Computed values

[HSE06 ΔSCF on r²SCAN+rVV10 geometries] amorphous InGaZnO4 surface with OH at an areal density of 6.9 nm⁻², Cl atom (bonded to Ga of the surface) of reacted MoO2Cl2 (split into ClMoO2 (on O) and Cl (on Ga)), coverage 0.86 per nm² (remark: its lab check passed, but had no case like this; one small patch, and a learned potential made the glass; the surface is metastable, as it has a lower form; other products may be lower): core-level Cl 2p3/2 binding energy (from the vacuum level of the adsorbate-free surface, calibrated to one measured line) = 203.56 eV